Simulation summary

monoclinic CuBaAs2O7 (space group P2_1/c, monoclinic) / Boltzmann equation in r2SCAN+U / κC/(κP + κC) at T = 300 K (r2SCAN+U phonon BTE) 20.00 % / average frequency-normalised phonon broadening at 300 K from r2SCAN+U Boltzmann transport calculations 2.40 %
orthorhombic VTi2O4 (space group Fdd2, orthorhombic) / Boltzmann equation in r2SCAN+U / κC/(κP + κC) at T = 300 K (r2SCAN+U phonon BTE) 4.47 % / mean phonon Γ/ω (r2SCAN+U, 300 K) 1.3 %